Computed values

crystal	symmetry	functional	result
YScPdPt	Amm2, orthorhombic	r2SCAN	Y–Pd nearest-neighbor distance 2.74 Å; Sc–Pt nearest-neighbor distance 2.83 Å
Pd3AuBi	P21/m, monoclinic	r2SCAN	imaginary part of the interband dielectric function at 3 eV 12; imaginary part of the interband dielectric function at 5 eV 6.2
Rb3LuSb2O6	P-3m1, trigonal	r2SCAN	splitting of the top two valence bands 0.76 eV
Na2Y3AgSe6	C2/m, monoclinic	r2SCAN+rVV10 shifted to the HSE06 gap	n∞ 2.46; high-frequency dielectric constant 6.04; index of refraction n for 589 nm light 2.63; Δn(λ → ∞) 0.092; refractive-index anisotropy at 589 nm 0.125; Abbe number 11